Calculated properties

Compound; Space group; Theory; Remark; Result
ZnMo2O7; P21; DFT-r2SCAN; -; elastic constant (C46) 0.4 GPa
tetragonal SrCu3O4; P4/mmm, No. 123; DFT-r2SCAN; -; "elastic constant (C11) 339 GPa; elastic constant (C12) 129 GPa; elastic constant (C13) 31.8 GPa; elastic constant (C33) 81.2 GPa; elastic constant (C44) 18.7 GPa; elastic constant (C66) 70.7 GPa"
CaMg4; Immm; DFT-r2SCAN; -; "plasma frequency 5.65 eV; rms Fermi velocity 7.51 ×10⁵ m/s; resistivity times mean free path 12.5 ×10⁻¹⁶ Ω m²; lowest plasma frequency 4.65 eV; highest plasma frequency 6.39 eV; resistivity times mean free path along best axis 10.7 ×10⁻¹⁶ Ω m²"
C7H8N6O2S; P-1; r2SCAN+rVV10 shifted to the HSE06 gap; -; "refractive index at 589 nm (at 34° from a) 1.69; refractive index at 589 nm (at 8° from b) 1.93; refractive index at 589 nm (at 26° from c) 2.03"
rhombohedral Ni5P6TeO24; R3, No. 146; r2SCAN+U; -; "bulk over shear modulus 2.14; longitudinal sound speed 6.98 km/s; transverse sound speed 3.75 km/s; mean sound speed 4.18 km/s; Debye temperature 546 K; minimum lattice thermal conductivity 1.5 W/(m K)"
Ca4BiS2; Cmcm; r2SCAN+rVV10; -; "hole mass (along b) 1.1 m_e; hole mass (along c) 1.6 m_e; hole mass (along a) 3.1 m_e"
orthorhombic Ti4Fe2As3; Amm2, No. 38; DFT-r2SCAN; -; calculated band gap 0.00 eV
trigonal NiIr2; P-3m1, No. 164; DFT-r2SCAN; -; "interband ε2 (3 eV) 17; interband ε2 (5 eV) 6.1"
monoclinic Li3Mn2HfSe6; C2/m, No. 12; DFT-r2SCAN; -; volume 19.9 Å³ per atom
monoclinic Na2BiCrSe4; P2/m, No. 10; DFT-r2SCAN; -; "mean Bader basin volume (Na) 9.9 Å³; mean Bader basin volume (Bi) 22.7 Å³; mean Bader basin volume (Cr) 11.7 Å³; mean Bader basin volume (Se) 34.6 Å³"
cubic thallous borohydride (TlBH4); F-43m, No. 216; r2SCAN + SOC; -; "valence spin splitting 0.00 meV; valence spin splitting coefficient α 0.06 eV Å; conduction spin splitting 350 meV; conduction spin splitting coefficient α 1.4 eV Å"
tetragonal Ca2FeO4; I4/mmm, No. 139; r2SCAN+U; -; "field gradient Vzz (Ca) -2.59 ×10²¹ V/m²; field gradient's asymmetry (Ca) 0.00; quadrupole coupling size (Ca) 2.55 MHz; highest NQR line (Ca) 0.547 MHz; field gradient Vzz (Fe) -0.72 ×10²¹ V/m²; field gradient's asymmetry (Fe) 0.00"
tetragonal Mg5CuGa4; P4/mmm, No. 123; DFT-r2SCAN; -; states at the Fermi level 0.33 per eV per atom
C18H8Cl2CuI2N2O2; P21/c; r2SCAN+rVV10; -; magnetisation 0.026 T
orthorhombic SrGdCuTeSe2; Cmcm, No. 63; r2SCAN+rVV10; -; "electrons per atom (filled shells, Gd 5d) 1.9; electrons per atom (filled shells, Gd 4f) 7.1; band centre from the valence band top (filled shells, Gd 4f) -5.27 eV; electrons per atom (filled shells, Cu 3d) 9.8; band centre from the valence band top (filled shells, Cu 3d) -2.16 eV; electrons per atom (filled shells, Te 5s) 1.7"
C5H3AgN6; P21/c; r2SCAN+rVV10 shifted to the HSE06 gap; -; "refractive index at 589 nm (at 9° from a) 1.71; refractive index at 589 nm (along b) 2.17; refractive index at 589 nm (nearly perpendicular to the ab plane) 2.32"
CmCuZnP2; P3m1; DFT-r2SCAN; -; "electrons per atom (filled shells, Cm 6d) 2.3; electrons per atom (filled shells, Cm 5f) 7.1; band centre from the Fermi level (filled shells, Cm 5f) -3.87 eV; electrons per atom (filled shells, Cu 3d) 9.7; band centre from the Fermi level (filled shells, Cu 3d) -3.43 eV; electrons per atom (filled shells, Zn 3d) 10"
Ti2Cr2AlC3; P63/mmc; DFT-r2SCAN; -; "states at the Fermi level per eV per atom of its element (Ti 3d) 0.17; states at the Fermi level per eV per atom of its element (Cr 3d) 0.44; states at the Fermi level per eV per atom of its element (Al 3p) 0.12; states at the Fermi level per eV per atom of its element (C 2p) 0.073"
hexagonal Sc3NiAl3Ge2; P-62m, No. 189; DFT-r2SCAN; -; "nearest neighbours (Ni–Al) 2.51 Å; nearest neighbours (Al–Ge) 2.61 Å; nearest neighbours (Sc–Ni) 2.69 Å"
ZrNiIn5; P4/mmm; DFT-r2SCAN; -; "colour CIELAB (L*) 81; colour CIELAB (a*) -3; colour CIELAB (b*) -1; colour CIELAB (C*) 4"
monoclinic Na2ZrMo3O12; C2/c, No. 15; DFT-r2SCAN; -; "electrons per atom (filled shells, Zr 4d) 1.7; band centre from the valence band top (filled shells, Zr 4d) -3.57 eV; electrons per atom (filled shells, Mo 4d) 3.4; band centre from the valence band top (filled shells, Mo 4d) -3.93 eV; electrons per atom (filled shells, O 2p) 4.8; band centre from the valence band top (filled shells, O 2p) -2.27 eV"
orthorhombic FrCuF5; Immm, No. 71; DFT-HSE06; -; calculated band gap 2.50 eV
orthorhombic Ho6Ni2Ga; Immm, No. 71; DFT-r2SCAN; metallic, and in good metals electrons carry most of the heat; "bulk over shear modulus 2.43; longitudinal sound speed 3.29 km/s; transverse sound speed 1.70 km/s; mean sound speed 1.90 km/s; Debye temperature 197 K; minimum lattice thermal conductivity 0.45 W/(m K)"
VCr5Ir6; Immm; DFT-r2SCAN; -; states at the Fermi level 0.90 per eV per atom